First-principles data

According to HSE06 on r2SCAN geometries, an O atom (bonded to 3 In and 1 Zn; 2.97 Å from the defect) at interstitial H (charge -1; as a hydroxyl; nearest metals In at 2.7 Å, Zn at 2.7 Å, Zn at 2.7 Å, Ga at 2.9 Å and Zn at 3.0 Å) in amorphous oxide with a metal composition of In:Ga:Zn = 2:1:2 (remark: such values missed their lab check; a learned potential made the glass; metals trap two of the electrons, and in HSE06 such forms are almost never as stable as charge +1; includes a lasting rearrangement of the glass) has a nuclear quadrupole coupling constant C_Q of ¹⁷O of 4.59 MHz.
At the HISS + transition-state theory with a kT/h prefactor level, an O vacancy near the interface of amorphous La2O3 on amorphous SiO2 (0.8 Å into the amorphous La2O3 from interface 2, total charge +1, reaction: H in the O vacancy → the vacancy + H on a nearby anion) (remark: one path at one site in one model; not checked against measurements) shows a log₁₀ of the forward reaction rate (s⁻¹) including zero-point energy at 125 °C of -6.6, a log₁₀ of the forward reaction rate (s⁻¹) including zero-point energy at 400 °C of 1.6, a log10(k_reverse [s⁻¹]) at 125 °C, incl. ZPE of 7.4 and a log10(k_reverse [s⁻¹]) at 400 °C, incl. ZPE of 9.9.
According to PBEsol on HSE06 geometries, Mo on Si's site in 3C-SiC [F-43m] (3C polytype, charge 0, spin 1, about Td symmetry, nucleus: Si with 4 C at 1.89 Å, 4.36 Å from the atom with the most spin, mean of 6 alike) (remark: the isotropic part lacks core polarization) has a Si-29 contact hyperfine constant of -1.19 MHz and an anisotropic ²⁹Si hyperfine constant b (A∥ = a + 2b) of -0.17 MHz.
According to r2SCAN+rVV10, the reaction Ga(C2H5)3(g) + NH2* → NH(Ga(C2H5)2)* + C2H6(g) (exchange with a surface group; the two bonds swap partners) at a surface In atom on otherwise H-covered InN(0001) (H on three top atoms in four, a neighbouring In bears H, 1.30 nm² cell) (remark: the surface rearranged as it relaxed) has a zero-point correction to ΔE_rxn, from the separated reactants to the separated products of -0.05 eV.
At the PBEsol on r2SCAN geometries level, vanadium diffusion by exchange with a vacancy in tungsten hemicarbide (W2C) [P-31m] (W-site species + V_W pair, chemical-potential range cut off by elemental precipitation or spontaneous vacancies, stability against other compounds not imposed) (remark: the same calculation in r2SCAN missed its lab check; diffusion in real samples may be far faster) shows an activation energy of diffusion with equilibrium vacancies, W-rich of 4.50 eV and an activation energy of diffusion with equilibrium vacancies, C-rich of 4.39 eV.
According to GGA-PBEsol, the band of the bend of OH bonded to Si (mixed with the Si-O stretch of OH bonded to Si; motion of the slab's own bonds; the higher in wavenumber of 2 such; 2 modes per cell) at the reacting site before the step O-SiMe3* + MoO2Cl2 → O-MoO2Cl* + SiMe3Cl (earlier: SiMe3(NMe2) binds at O-H and loses NMe2 as HNMe2) on α-cristobalite SiO2(101) with 4.9 single silanols per nm² (1.6 nm² cell) (remark: not checked against measurements; rough, from few k-points) has an infrared band strength per cell, summed over the two in-plane axes of 230 km/mol.
According to TASK on r2SCAN geometries, C2/m β-Ga2O3 with 4.17% V-for-Ga substitution (1.6×10²¹ dopants per cm³) (periodic neutral impurity centers of C1h symmetry, 6 O in the first coordination shell, pristine r2SCAN lattice vectors, non-SOC calculation) (remark: not checked against measurements) has a theoretical first moment of the lowest majority-spin in-gap impurity band above the VBM of 2.36 eV, a theoretical E_min(IB, majority spin) − E_VBM for the lowest in-gap impurity band of 2.34 eV, a theoretical majority-spin lowest impurity band in the gap, top above the valence band maximum of 2.38 eV, an occupation of the lowest majority-spin impurity-derived band between the VBM and CBM of 100 %, a localization on V of the lowest majority-spin impurity band in the gap of 88 % and a V-neighbor fraction of the lowest majority-spin IB in the gap of 7 %.
According to r²SCAN, a Ga atom (bonded to 4 O; 3.38 Å from the defect) at an O vacancy holding one H (charge -1; as H on metal; the missing O was bonded to 1 In, 1 Ga and 1 Zn; nearest metals Zn at 1.7 Å, Ga at 1.9 Å, In at 2.6 Å, Ga at 3.0 Å and Ga at 3.4 Å) in amorphous oxide with a metal composition of In:Ga:Zn = 1:2:1 (remark: such values missed their lab check; a learned potential made the glass; it may ionize in a larger cell; metals trap two of the electrons, and in HSE06 such forms are almost never as stable as charge +1) has a ⁷¹Ga quadrupole coupling constant (C_Q) of 11.6 MHz and an EFG tensor asymmetry of 0.70.
According to transition-state theory on HSE06//r2SCAN+rVV10 with r2SCAN+rVV10's prefactor, a single V adatom on F-terminated Si(111) (one F per surface Si atom) (remark: the same calculation in r2SCAN+rVV10 missed its lab check on barriers; the program warned about an electronic state; an idealized termination) has a hopping rate per path in the easiest direction at 25 °C of 1.5e+09 s⁻¹, a hopping rate per path in the easiest direction at 100 °C of 7.2e+09 s⁻¹, a hopping rate per path in the easiest direction at 250 °C of 4.5e+10 s⁻¹ and a hopping rate per path in the easiest direction at 400 °C of 1.2e+11 s⁻¹.
According to transition-state theory with Eckart tunneling on PW6B95-D3(BJ)//ωB97X-D3(BJ), the insertion MoOCl3(g) + SiF2(g) → MoO(SiClF2)Cl2(g) (remark: the same calculation in ωB97M-V missed its lab check on rates; in ωB97M-V at 300 °C it's limited by collisions, so only an upper bound; overstated, as the saddle lies below the reactants; may be far slower at low pressure) has a base-10 logarithm of the limiting high-pressure rate constant k∞ in cm³ molecule⁻¹ s⁻¹ at 100 °C of -9.5, a base-10 logarithm of the limiting high-pressure rate constant k∞ in cm³ molecule⁻¹ s⁻¹ at 200 °C of -9.5, a base-10 logarithm of the limiting high-pressure rate constant k∞ in cm³ molecule⁻¹ s⁻¹ at 300 °C of -9.4 and a base-10 logarithm of the limiting high-pressure rate constant k∞ in cm³ molecule⁻¹ s⁻¹ at 400 °C of -9.4.
According to rev-vdW-DF2, the band of the symmetric C-H stretch of CH2 bonded to C and Ir (mixed with the antisymmetric C-H stretch of CH3 bonded to C; one mode per cell) at the reacting site before the step Et* + H* → C2H6 (earlier: C2H6 dissociates at a bond to H) on Ir(111) (clean) (A_cell = 1.0 nm²) (remark: such values missed their lab check in r2SCAN+rVV10) has a harmonic vibrational frequency of 2930 1/cm.
At the ωB97X-D3(BJ) level, the exchange reaction TiF4(g) + SiCl(CH3)3(g) → TiClF3(g) + SiF(CH3)3(g) shows a length of the newly formed Ti–Cl bond in the first product of 2.17 Å, a Mayer bond order of the new Ti-Cl bond in the first product of 1.12, a Hirshfeld atomic charge of titanium in product 1 of 0.74 e, a length of the newly formed Si–F bond in the second product of 1.62 Å, a second-product Mayer bond order for the newly created Si–F bond of 1.07 and a partial atomic charge of silicon in the second product (Hirshfeld method) of 0.45 e.
According to ωB97X-D3(BJ), an intermediate along the protonolysis pathway IrF5I(g) + HI(g) → IrF4I2(g) + HF(g) (quartet, whose only reacting bonds are the old Ir-F and the new H-F) has a H-F bond distance (bond that forms during the reaction) of 0.97 Å and a H-F Mayer bond order (bond formed by the reaction) of 0.81.
At the r2SCAN with a full core hole level, the O atom (of those within 4 Å) whose 1s level changes most at an O vacancy (charge +2) in a-InGaZnO4 cooled at a rate of 3 × 10¹² K/s (remark: such values missed their lab check; a learned potential made the glass; some sites aren't minima in HSE06; some sites include a lasting rearrangement of the glass) shows a site-averaged O K-edge XANES centroid for O coordinated by 1 In + 1 Ga + 1 Zn (4 sites, range 528–548 eV, broadening 1 eV, aligned to the experimental ZnO peak) of 538.57 eV, a site-averaged O K-edge XANES centroid for O coordinated by 1 In + 1 Ga + 2 Zn (4 sites, range 528–548 eV, broadening 1 eV, aligned to the experimental ZnO peak) of 538.73 eV, a ΔE_onset at the O K absorption edge (same atom, with defect minus without), mean over 38 sites of -0.13 eV, an O K-edge absorption onset shift relative to the same atom without the defect, minimum over 38 sites of -1.34 eV, a shift in the O K-edge onset energy relative to the same atom in the defect-free structure, highest value among 38 sites of 1.14 eV and a site-to-site variation in the shift of the oxygen K-edge onset (1σ, 38 sites) of 0.56 eV.
According to vdW-DF2, adsorbed CF4 on bare Al(111) (associative (non-dissociative) adsorption at 0.91 nm⁻²) (remark: the same calculation in r2SCAN+rVV10 missed its lab check) has an adsorption energy, negative when adsorption is favourable of -0.16 eV.
According to RPBE on r2SCAN geometries, Cr migration by the vacancy mechanism in HfN [Fm-3m] (on Hf's site, paired with a vacancy of Hf, rich limits set by the pure elements or spontaneous vacancies, ignoring other compounds) (remark: the same calculation in r2SCAN missed its lab check; diffusion in real samples may be far faster) has an activation energy of diffusion with equilibrium vacancies, Hf-rich of 3.70 eV and an activation energy of diffusion with equilibrium vacancies, N-rich of 2.94 eV.